Simulation summary

r2SCAN-D4//ωB97X-D3(BJ) run on gaseous BMe2Ph, name: dimethyl(phenyl)borane (remark: not checked against measurements) finished: vertical ionization energy = 9.04 eV, adiabatic ionization energy = 8.53 eV
PBEsol on rescaled r2SCAN geometries run on titanium carbide (TiC) (space group Fm-3m, cubic), Ar_i diffusion, at the energy minimum Ar displaces one C atom and sits on its lattice site (remark: not checked against measurements; the lowest interstitial has a host atom off its site, which may take a high barrier to reach; the small cell strains the saddle, raising its energy; a lower path may have been missed) finished: migration barrier for diffusion in three dimensions (without zero-point energy) = 5.10 eV, migration barrier for diffusion in three dimensions (with zero-point energy from r2SCAN) = 5.10 eV